phosphosilicate glass with one P to eight Si (modelled as Si32P4O74), reaction P=O + HCl → P(Cl)-OH of one molecule with one P=O bond, at one 1.45 Å bond picked as typical, with the attacked P bonded to O at 1.45, O at 1.55, O at 1.55 and O at 1.59 Å, and the double bond's O to 1 P, at the transition state by r2SCAN+rVV10 (remark: the glass is a bond-switching model) -> distance from the attacked P to the double bond's O 1.54 Å, distance from the attacked P to the molecule's Cl 2.30 Å, distance from the molecule's Cl to the transferred H 3.24 Å, distance from the double bond's O to the transferred H 0.98 Å